With r2SCAN ΔSCF on r2SCAN+rVV10 geometries, we obtain for a Br atom (no bond to the surface; accepting 3 H bonds from N) of reacted HBr (split into Br (with no bond to the surface) and H (on N)) on β-Si3N4(0001) with 6.0 Si-H and 6.0 NH per nm² (coverage 0.67 per nm²) (remark: its lab check passed, but had no case like this; other products may be lower) a binding energy E$_{b}$ of the bromine 3d5/2 level with respect to the vacuum level of the surface without adsorbates (calibrated to one measured line) of 71.46 eV.
Calculations on a Br atom (in BBr2; bonded to B; one of 2 alike) of the adsorbed product of the step O-H* + BBr3 → O-BBr2* + HBr on low-cristobalite SiO$_{2}$ (101) facet terminated by single silanols at 4.9/nm² (coverage 0.61 per nm²) with PBEsol ΔSCF on r2SCAN+rVV10 geometries (remark: its lab check passed, but had no case like this; the product may have lower forms) yield a binding energy E$_{b}$ of the bromine 3d5/2 level with respect to the vacuum level of the surface without adsorbates (calibrated to one measured line) of 75.82 eV.
With PBEsol ΔSCF on r2SCAN+rVV10 geometries, we obtain for a Br atom (in Br5Ta; bonded to Ta; accepting 2 H bonds from O; one of 5 alike) of reacted TaBr5 (turned into Br5HOTa (with OH from the slab, with no bond to the surface)) on hydroxylated α-Al$_{2}$O$_{3}$ (0001) facet with bridge-bonded OH at a surface concentration of 15.3/nm² (coverage 0.73 per nm²) (remark: its lab check passed, but had no case like this; other products may be lower) a binding energy E$_{b}$ of the bromine 3d5/2 level with respect to the vacuum level of the surface without adsorbates (calibrated to one measured line) of 73.06 eV.
Calculations on a Br atom (bonded to Ti, and to Rh of the surface) of intact adsorbed TiBr4 on bare Rh(111) (coverage 1.01 per nm²) with PBEsol ΔSCF on r2SCAN+rVV10 geometries (remark: its lab check passed, but had no case like this; partly dissociated, with a bond stretched by over 18%) yield a Br 3d5/2 core-level binding energy relative to E$_{F}$ (calibrated against one experimental peak) of 68.84 eV.
Calculations on a Br atom (bonded to O and Zr of the surface) of reacted Br2 (split into Br (on Zr) and Br (on O and Zr)) on clean m-ZrO$_{2}$(-111) (coverage 0.75 per nm²) with PBEsol ΔSCF on r2SCAN+rVV10 geometries (remark: its lab check passed, but had no case like this; other products may be lower; less sure, as electrons probably drifted into a level that the hole pulls down) yield a binding energy E$_{b}$ of the bromine 3d5/2 level with respect to the vacuum level of the surface without adsorbates (calibrated to one measured line) of 75.67 eV.